Simulation summary

Compound, Symmetry, Method, Result
AlIrLi₂, "F-43m, cubic", GGA-PBEsol, logarithmically averaged phonon energy ħω_log 17.9 meV; λep⟨(ħω)²⟩ 217 meV²
KHfSe2, R-3m, r²SCAN, volume per atom 25.0 Å^3/atom
barium nickel tungstate (Ba₂NiWO₆), "Fm-3m, cubic", r²SCAN+U, E_f -2.62 eV atom⁻¹
Al₇Li₂Si₃As₄, "I-4m2, tetragonal", r²SCAN, volume per atom 20.8 Å^3/atom
VTlCs₂O₄, "Imm2, orthorhombic", r²SCAN, E_f -2.15 eV atom⁻¹
Cs2AgAuI4, Cm, "at 0 K, r²SCAN+rVV10", maximum rij^S 9.88 pm/V; constant-strain EO figure of merit n³r in the most favorable direction 68.2 pm/V; maximum clamped EO figure of merit n³r/εr (εr in the field direction) 8.50 pm/V
ThSbTe, "P4/nmm, tetragonal", r²SCAN, hyperbolic bandwidth 0.82 eV; CIELAB chroma 8; L* value 66; color coordinate a* -1; b* -8; plasma energy (minimum over polarisation directions) 0.92 eV
RhNiCa₂N₂, "Pmmm, orthorhombic", r²SCAN, room-temperature resistivity 6.7 μΩ cm